[GGA-PBEsol] Ni2HgGe (Fm-3m): atomic volume = 13.8 A^3/atom
[GGA-PBEsol] FeCo7 (P4/mmm), uniaxial strain ∥ [100]: -1.5%, transverse dimensions constant: magnetic moment = 1.72 μB/atom